Simulation summary

## hexagonal BN, Si dopant on a B site paired with an Al dopant on a B site (SiB–AlB), at the experimental lattice parameters, charge state +1
r²SCAN results
remark: such values missed their lab check
initial-state N 1s binding-energy shift from the perfect crystal (one atom 3.1 Å from the defect's centre): 2.08 eV

## aluminum nitride (AlN), Ge dopant on an Al site paired with a Ga dopant on an Al site (GeAl–GaAl), defect charge of +1
r²SCAN results
remark: such values missed their lab check
initial-state N 1s binding-energy shift from the perfect crystal (one atom 1.1 Å from the defect's centre): 1.52 eV
initial-state N 1s binding-energy shift from the perfect crystal (one atom 2.0 Å from the defect's centre): 1.42 eV
initial-state N 1s binding-energy shift from the perfect crystal (mean over 2 atoms 2.5 Å from the defect's centre): 0.66 eV
initial-state N 1s binding-energy shift from the perfect crystal (mean over 2 atoms 3.0 Å from the defect's centre): 1.38 eV
initial-state N 1s binding-energy shift from the perfect crystal (one atom 3.3 Å from the defect's centre): 0.64 eV
initial-state N 1s binding-energy shift from the perfect crystal (one atom 4.4 Å from the defect's centre): 0.48 eV